* ZrNbF$_{6}$ (Fm-3m, #225): GGA-PBEsol (remark: doubtful: a missing or small moment may come from starting with too little spin, or none) electronic DOS in a window of about ±0.2 eV centered on the Fermi energy 1.048 states/eV per atom
* Ta$_{2}$AlC MAX phase: SCAN+rVV10 computed bandgap energy 0.00 eV; vs experiment: band gap 0 eV (211 MAX phase, a metal, no gap)
* Ag2CdSiSe3Te (Cm), +1.5% biaxial strain in the (100) plane: r²SCAN mean atomic volume 27.5 A^3/atom
* MoPt2Co (P4/mmm): HSE compression modulus 231 GPa
* Ti$_{7}$VC$_{4}$ (R3m, #160): GGA-PBEsol (remark: doubtful) room-temperature resistivity 59.2 micro-ohm cm
* ordered In$_{0.5}$Ga$_{0.5}$N (I-42d, #122), +1% (001) biaxial strain: CHGNet 0.3.0 (machine-learned potential) mean atomic volume 13.7 A^3/atom
* NbAs$_{2}$ (C2/m, #12), +1.5% (001) biaxial strain: r²SCAN lowest optical-branch frequency at the BZ center (negative for an imaginary mode) 132.5 cm⁻¹
* Rb$_{2}$SeO$_{2}$F$_{4}$ (I4/mmm, #139): GGA-PBEsol total (electronic + ionic) dielectric constant 5.8
* MgB2GeO6 (R-3): DFT-LDA average electron effective mass 1.01 m_e
* ScAuGe (P6$_{3}$mc, #186): LDA (VWN) computed bandgap energy 0.00 eV
* Zn$_{2}$ZrN$_{2}$ (P-3m1, #164): DFT-LDA mean atomic volume 11.9 A^3/atom
* In3AlSbAs3 (Pm): GGA-PBEsol compression modulus 55 GPa
* MoRh$_{2}$ (Immm, #71): r²SCAN formation energy -0.18 eV/atom
* AlB2-type HfB2 (P6/mmm), +3% uniaxial strain along [11-20]: rev-vdW-DF2 electronic DOS in a window of about ±0.2 eV centered on the Fermi energy 0.100 states/eV per atom, elastic strain energy 14.92 meV atom⁻¹, uniaxial normal stress (compression negative) 15.62 GPa
* Cu2CdSiSSe3 (Cm), +1.6% uniaxial strain along [100], other dimensions held: HSE computed minimum direct energy gap 1.624 eV, elastic strain energy 1.908 meV atom⁻¹, uniaxial normal stress (compression negative) 1.712 GPa
* Li$_{3}$VTe$_{4}$ (P-43m, #215): DFT-LDA formation energy -0.54 eV/atom
* Cu$_{3}$Zn$_{2}$Al (Cmmm, #65): GGA-PBEsol lowest optical-branch frequency at the BZ center (negative for an imaginary mode) 31.77 cm⁻¹
* ordered In$_{0.25}$Al$_{0.75}$P$_{0.25}$Sb$_{0.75}$ (R3m, #160), -1% axial strain in the [11-20] direction: AM05 mean atomic volume 28.3 A^3/atom
* ordered In$_{0.25}$Al$_{0.75}$P$_{0.5}$Sb$_{0.5}$ (Cmm2, #35): GW (G₀W₀@HSE06) computed minimum direct energy gap 1.260 eV
* B1 PbTe, +0.75% axial strain in the [110] direction: r2SCAN+SOC elastic strain energy 0.285 meV atom⁻¹, uniaxial normal stress (compression negative) 0.341 GPa
* W3Hg (Pm-3n): rMS-RPBEl electronic DOS in a window of about ±0.2 eV centered on the Fermi energy 0.365 states/eV per atom
* BeHg$_{3}$Te$_{4}$ (I-42m, #121): TPSSh mean atomic volume 32.0 A^3/atom
* TaP (Cmcm, #63): GGA-PBEsol mean atomic volume 14.9 A^3/atom
* MgTiGa2 (P4/mmm), +0.8% uniaxial strain along [001]: r²SCAN mean atomic volume 16.2 A^3/atom
* KLaCs$_{2}$I$_{6}$ (R3, #146): r²SCAN mean atomic volume 53.1 A^3/atom
* PbSi$_{3}$CGe$_{3}$ (R3m, #160): HSE computed bandgap energy 0.00 eV
* MgHf$_{3}$N$_{4}$ (Pm-3m, #221): HSE computed bandgap energy 0.00 eV
* ZnO (F-43m), +1.5% uniaxial strain along [001]: TM elastic strain energy 0.342 meV atom⁻¹, uniaxial normal stress (compression negative) 0.652 GPa
* K$_{2}$LiSb (R3m, #160): GGA-PBEsol compression modulus 12 GPa
* ordered GaMo$_{0.5}$W$_{0.5}$O$_{4}$F (P-4m2, #115): HSE mean atomic volume 13.2 A^3/atom
* AsCl$_{2}$Br (P1, #1): rVV10 (remark: doubtful: it relaxed to a cell whose proportions differ from the given one's by over 8%) lowest optical-branch frequency at the BZ center (negative for an imaginary mode) 53.82 cm⁻¹
* sodium ruthenium fluoride (NaRuF6) (P312, trigonal): SCAN largest single-site spin moment (m$_{max}$) 2.184 μ_B